Calculated properties

1. Y2Ni4Al5 (Fmmm): r2SCAN 4d orbital population per Y atom (occupied states) 2.1, centre of gravity of the occupied Y 4d states with respect to the Fermi energy -2.24 eV, 3d orbital population per Ni atom (occupied states) 8.9, centre of gravity of the occupied Ni 3d states with respect to the Fermi energy -2.01 eV, 3p orbital population per Al atom (occupied states) 2.4, centre of gravity of the occupied Al 3p states with respect to the Fermi energy -3.33 eV
2. K3NpV2S6 (C2/m): r2SCAN 3p orbital population per K atom (occupied states) 6.0, centre of gravity of the occupied K 3p states with respect to the Fermi energy -14.49 eV, 6d orbital population per Np atom (occupied states) 2.3, 5f orbital population per Np atom (occupied states) 4.0, centre of gravity of the occupied Np 5f states with respect to the Fermi energy -1.11 eV, 3d orbital population per V atom (occupied states) 3.6
3. Zr3Fe5P4 (Pm): r2SCAN 4d orbital population per Zr atom (occupied states) 3.3, centre of gravity of the occupied Zr 4d states with respect to the Fermi energy -3.12 eV, 3d orbital population per Fe atom (occupied states) 6.8, centre of gravity of the occupied Fe 3d states with respect to the Fermi energy -2.58 eV, 3p orbital population per P atom (occupied states) 3.8, centre of gravity of the occupied P 3p states with respect to the Fermi energy -5.10 eV
4. Tl2Sc2ZrSe6 (C2/m): r²SCAN+rVV10 6s orbital population per Tl atom (occupied states) 1.9, centroid of the occupied Tl 6s PDOS (E_VBM = 0) -4.89 eV, 6p orbital population per Tl atom (occupied states) 0.9, 3d orbital population per Sc atom (occupied states) 1.6, 4d orbital population per Zr atom (occupied states) 2.6, 4p orbital population per Se atom (occupied states) 4.7
5. C19H15NO4 (P-1): r²SCAN+rVV10 2p orbital population per N atom (occupied states) 3.4, centroid of the occupied N 2p PDOS (E_VBM = 0) -5.44 eV
6. Ba3NpN4 (Pmn2_1): r2SCAN 2p orbital population per N atom (occupied states) 4.1, centroid of the occupied N 2p PDOS (E_VBM = 0) -2.13 eV
7. Y7CoSe5 (Cmc2_1): r2SCAN 4d orbital population per Y atom (occupied states) 2.1, centre of gravity of the occupied Y 4d states with respect to the Fermi energy -2.87 eV, 3d orbital population per Co atom (occupied states) 7.7, centre of gravity of the occupied Co 3d states with respect to the Fermi energy -2.07 eV, 4p orbital population per Se atom (occupied states) 4.6, centre of gravity of the occupied Se 4p states with respect to the Fermi energy -5.04 eV
8. BaAg10Zn2 (Fmmm): r2SCAN 5p orbital population per Ba atom (occupied states) 6.0, centre of gravity of the occupied Ba 5p states with respect to the Fermi energy -13.80 eV, 4d orbital population per Ag atom (occupied states) 9.9, centre of gravity of the occupied Ag 4d states with respect to the Fermi energy -4.89 eV, 3d orbital population per Zn atom (occupied states) 10, centre of gravity of the occupied Zn 3d states with respect to the Fermi energy -7.63 eV